scalar-relativistic r²SCAN predicts that the isolated neutral B–As diatomic system (lowest state found, E(AB) − E(A) − E(B)) (remark: not checked against measurements) has an interatomic potential at 0.8 Å of 73.52 eV, an interatomic potential at 0.9 Å of 46.55 eV, an interatomic potential at 1 Å of 29.12 eV, an interatomic potential at 1.1 Å of 17.37 eV, an interatomic potential at 1.2 Å of 9.434 eV and an interatomic potential at 1.3 Å of 4.218 eV.
scalar-relativistic CCSD(T) predicts that an isolated neutral Mg–Mg atom pair (lowest state found, E(AB) − E(A) − E(B)) (remark: not checked against measurements) has an interatomic potential at 0.1 Å of 10774.6 eV, an interatomic potential at 0.125 Å of 7570.1 eV, an interatomic potential at 0.15 Å of 5599.9 eV, an interatomic potential at 0.2 Å of 3349.5 eV, an interatomic potential at 0.25 Å of 2127.7 eV and an interatomic potential at 0.3 Å of 1409.8 eV.
scalar-relativistic LDA predicts that the isolated neutral Ru–Rh diatomic system (lowest state found, E(AB) − E(A) − E(B)) (remark: not checked against measurements) has an interatomic potential at 0.3 Å of 11537.5 eV, an interatomic potential at 0.35 Å of 7929.2 eV, an interatomic potential at 0.4 Å of 5451.6 eV, an interatomic potential at 0.45 Å of 3859.2 eV, an interatomic potential at 0.5 Å of 2826.3 eV and an interatomic potential at 0.6 Å of 1609.6 eV.
scalar-relativistic PBE0 gives the isolated neutral Pd–Ir diatomic system (lowest state found, E(AB) − E(A) − E(B)) (remark: not checked against measurements) an interatomic potential at 0.4 Å of 7928.1 eV, an interatomic potential at 0.45 Å of 5489.3 eV, an interatomic potential at 0.5 Å of 3901.0 eV, an interatomic potential at 0.6 Å of 2123.8 eV, an interatomic potential at 0.7 Å of 1216.8 eV and an interatomic potential at 0.8 Å of 706.7 eV.
scalar-relativistic r²SCAN predicts that the isolated neutral Si–Au diatomic system (lowest state found, E(AB) − E(A) − E(B)) (remark: not checked against measurements) has an interatomic potential at 0.6 Å of 884.1 eV, an interatomic potential at 0.7 Å of 525.7 eV, an interatomic potential at 0.8 Å of 325.4 eV, an interatomic potential at 0.9 Å of 202.9 eV, an interatomic potential at 1 Å of 125.7 eV and an interatomic potential at 1.1 Å of 78.06 eV.
scalar-relativistic CCSD(T) gives an isolated pair of neutral Na and Mo atoms (lowest electronic state found, relative to the separate atoms) (remark: not checked against measurements; less sure, as one determinant describes the pair poorly) an interatomic potential at 1.8 Å of 3.972 eV, an interatomic potential at 2 Å of 1.681 eV, an interatomic potential at 2.2 Å of 0.441 eV, an interatomic potential at 2.4 Å of -0.244 eV and an interatomic potential at 2.6 Å of -0.600 eV.
scalar-relativistic ωB97M-V gives the isolated neutral O–Y diatomic system (lowest state found, E(AB) − E(A) − E(B)) (remark: not checked against measurements) an interatomic potential at 0.45 Å of 884.4 eV, an interatomic potential at 0.5 Å of 658.9 eV, an interatomic potential at 0.6 Å of 381.8 eV, an interatomic potential at 0.7 Å of 221.0 eV, an interatomic potential at 0.8 Å of 125.9 eV and an interatomic potential at 0.9 Å of 70.44 eV.
scalar-relativistic LDA predicts that the isolated neutral Zn–Ir diatomic system (lowest state found, E(AB) − E(A) − E(B)) (remark: not checked against measurements) has an interatomic potential at 0.8 Å of 450.7 eV and an interatomic potential at 0.9 Å of 269.4 eV.
scalar-relativistic ωB97M-V gives the isolated neutral Ar–Lu diatomic system (lowest state found, E(AB) − E(A) − E(B)) (remark: not checked against measurements) an interatomic potential at 0.7 Å of 555.1 eV, an interatomic potential at 0.8 Å of 342.4 eV, an interatomic potential at 0.9 Å of 215.6 eV, an interatomic potential at 1 Å of 139.9 eV, an interatomic potential at 1.1 Å of 93.72 eV and an interatomic potential at 1.2 Å of 63.87 eV.
scalar-relativistic MP2 gives the isolated neutral B–F diatomic system (lowest state found, E(AB) − E(A) − E(B)) (remark: not checked against measurements) an interatomic potential at 0.05 Å of 9367.1 eV, an interatomic potential at 0.07 Å of 6008.5 eV, an interatomic potential at 0.1 Å of 3615.5 eV, an interatomic potential at 0.125 Å of 2553.7 eV, an interatomic potential at 0.15 Å of 1877.8 eV and an interatomic potential at 0.2 Å of 1101.8 eV.
scalar-relativistic PBE0 predicts that an isolated pair of neutral C and Lu atoms (lowest electronic state found, relative to the separate atoms) (remark: not checked against measurements) has an interatomic potential at 0.2 Å of 6869.8 eV, an interatomic potential at 0.25 Å of 4163.6 eV, an interatomic potential at 0.3 Å of 2706.1 eV, an interatomic potential at 0.35 Å of 1826.7 eV, an interatomic potential at 0.4 Å of 1262.2 eV and an interatomic potential at 0.45 Å of 893.1 eV.
scalar-relativistic MP2 gives an isolated pair of neutral Al and Ni atoms (lowest electronic state found, relative to the separate atoms) (remark: not checked against measurements) an interatomic potential at 0.5 Å of 719.6 eV, an interatomic potential at 0.6 Å of 413.6 eV, an interatomic potential at 0.7 Å of 249.1 eV, an interatomic potential at 0.8 Å of 147.4 eV, an interatomic potential at 1 Å of 50.36 eV and an interatomic potential at 1.1 Å of 29.54 eV.